Calculated properties

compound & symmetry & system & functional & remark & result \\
\hline
CrW$_{2}$CN$_{2}$ & C2 & under an applied pressure of 5 GPa & r2SCAN meta-GGA & - & density of states N(E) averaged over approximately E$_{F}$ ± 0.2 eV 0.276 states/eV per atom; spin polarization around the Fermi energy 56.71 %; largest atomic spin magnetic moment 1.773 Bohr magnetons \\
NbRuSi & P$\bar{6}$m2 & (10$\bar{1}$0)-plane biaxial strain: +2% & rev-vdW-DF2 & - & density of states N(E) averaged over approximately E$_{F}$ ± 0.2 eV 0.565 states/eV per atom; average band velocity magnitude at E$_{F}$ 5.007 10⁵ m/s; strain energy 12.92 meV/atom; average in-plane stress (tensile positive) 6.488 GPa \\
Zr$_{2}$Ti$_{2}$PbAs & I4mm & in the Zr$_{2}$Ti$_{2}$PbSb lattice & WC & - & density of states N(E) averaged over approximately E$_{F}$ ± 0.2 eV 0.916 states/eV per atom \\
WRh$_{4}$ & I4/mmm & - & HSE06 hybrid DFT & - & density of states N(E) averaged over approximately E$_{F}$ ± 0.2 eV 0.607 states/eV per atom \\
K3AgTe & P63/m & - & DFT (PBEsol) & doubtful & density of states N(E) averaged over approximately E$_{F}$ ± 0.2 eV 0.398 states/eV per atom \\
BaSc$_{2}$O$_{2}$ & I4/mmm & - & r2SCAN meta-GGA & - & density of states N(E) averaged over approximately E$_{F}$ ± 0.2 eV 0.369 states/eV per atom; Drude plasma energy ħω_p averaged over directions 1.863 eV; intraband plasma energy for polarisation parallel to the basal plane 1.927 eV; c-axis Drude plasma frequency 1.725 eV; ρ × λ (directional average) 46.51 10⁻¹⁶ Ω m²; ab-plane ρ × λ 42.35 10⁻¹⁶ Ω m² \\
ZrRhNiGa & F$\bar{4}$3m & - & HSE06 hybrid DFT & - & density of states N(E) averaged over approximately E$_{F}$ ± 0.2 eV 0.577 states/eV per atom; average band velocity magnitude at E$_{F}$ 4.682 10⁵ m/s; elastic stiffness constant C$_{11}$ 167.1 GPa; elastic stiffness constant C$_{12}$ 185.3 GPa; elastic stiffness constant C$_{44}$ 45.72 GPa \\
AuSnSb & P3m1 & - & HSE12s & - & density of states N(E) averaged over approximately E$_{F}$ ± 0.2 eV 0.386 states/eV per atom; average band velocity magnitude at E$_{F}$ 12.50 10⁵ m/s \\